DFT results

Calculations on monoclinic LiCuAg6O4 in C2 (+1% (010) biaxial strain) with MACE-MPA-0+D3(BJ) (machine-learned potential) yield a strain energy Es of 0.806 meV/atom and a mean in-plane stress (negative in compression) of 0.914 GPa.
With LDA, we obtain for h-BN in P6_3/mmc (under uniaxial strain of +0.75% in the [0001] direction) a strain energy Es of 0.073 meV/atom and a uniaxial stress (tension positive) of 0.339 GPa.